1. rearranged form of fluorinated monoclinic ZrO2(-111), with F, after adsorbing 6.0 HF per nm², removal of one surface atom as ZrF4(g), 1.33 nm² cell: r2SCAN+rVV10 (remark: not checked against measurements; a rebuilt layer, which a real surface needn't reach; an upper bound) ΔE_removal at the most favorable site found, with any ligands drawn from the surface 2.76 eV
2. W(110) slab, initially bare, with O surface coverage of 21.2 atoms per square nanometre, removal of one surface atom as WO(g), 0.85 nm^2 surface supercell: RPBE//r2SCAN+rVV10 (remark: not checked against measurements; a rebuilt layer, which a real surface needn't reach; an upper bound; this coverage is unstable against its neighbours, or a lower structure was missed) ΔE_removal at the most favorable site found, with any ligands drawn from the surface 6.38 eV